- Y₃PTe₂ [P-3m1]: PBEsol (remark: without LO-TO splitting) ω_max(Γ) 303 1/cm
- iron indium selenide [I-42m]: PBEsol (remark: without LO-TO splitting) ω_max(Γ) 244 1/cm
- Hf₂ZrS₄Se₂ [Cm]: rVV10 (remark: without LO-TO splitting) ω_max(Γ) 307 1/cm
- MnCuGa [P-6m2]: PET-OMat-S (machine-learned potential) (remark: without LO-TO splitting) ω_max(Γ) 255 1/cm
- AgSnMnTe₃ [P2₁/m]: PBEsol (remark: without LO-TO splitting) ω_max(Γ) 172 1/cm
- HfRhAs [Pnma]: PET-OMAD-S (machine-learned potential) (remark: without LO-TO splitting) ω_max(Γ) 258 1/cm
- MgPtNiAl [F-43m]: EAM (force field) (remark: without LO-TO splitting) ω_max(Γ) 329 1/cm
- Ti₂FePtSb₂ [I-42d]: MACE-MPA-0 (machine-learned potential) (remark: without LO-TO splitting) ω_max(Γ) 254 1/cm
- HfCrP [P-62m]: PET-OMat-S (machine-learned potential) (remark: without LO-TO splitting) ω_max(Γ) 392 1/cm
- Pd₇SnGe₂ [I4/mmm]: PET-MAD-S 1.6 (machine-learned potential) (remark: without LO-TO splitting) ω_max(Γ) 238 1/cm
- UAu₂Al₂ [Cmme]: PBEsol (remark: not the ground state; without LO-TO splitting) ω_max(Γ) 371 1/cm
- Ba2TiSe4 [I4/mmm]: PBEsol (remark: without LO-TO splitting) ω_max(Γ) 236 1/cm